DFT results

r2SCAN meta-GGA gives Ca2ZnO3 in Cmc21 an E(VB) − E(VB−1) of 0.04 eV.
r2SCAN+rVV10 gives Sr<sub>8</sub>Sb<sub>4</sub>OF<sub>2</sub> in I4/mmm, #139 an E(VB) − E(VB−1) of 0.00 eV.
r2SCAN meta-GGA gives GaAl3N4 in Cm an E(VB) − E(VB−1) of 0.00 eV.
r2SCAN+rVV10 predicts that C14H18Br2N2 in P1 has an E(VB) − E(VB−1) of 0.03 eV.
r2SCAN meta-GGA predicts that indium monosulfide in R3m, #160 has an E(VB) − E(VB−1) of 1.11 eV.
r2SCAN meta-GGA gives LiY4CuO8 in Cmmm an E(VB) − E(VB−1) of 0.01 eV.
r2SCAN+rVV10 gives BiAsSe<sub>3</sub> in R3m, #160 an E(VB) − E(VB−1) of 0.35 eV.
r2SCAN+rVV10 predicts that H<sub>9</sub>Si<sub>3</sub>N in P-1, #2 has an E(VB) − E(VB−1) of 0.27 eV.
r2SCAN+rVV10 predicts that SrICl in P21/m has an E(VB) − E(VB−1) of 0.06 eV.
r2SCAN+rVV10 gives Al<sub>2</sub>PbCl<sub>8</sub> in C2/c, #15 an E(VB) − E(VB−1) of 0.00 eV.
r2SCAN+rVV10 predicts that C17H17FO2 in P-1 has an E(VB) − E(VB−1) of 0.20 eV.
r2SCAN meta-GGA predicts that potassium uranate in I4/mmm, #139 has an E(VB) − E(VB−1) of 0.24 eV.